DFT results

With DFT-PBEsol, we obtain for LiTaO2 in R3m a G_VRH of 89.65 GPa, a Hill-averaged Young's modulus of 228.4 GPa, a C11 of 475.4 GPa, a C12 of 111.4 GPa and a C13 of 37.08 GPa.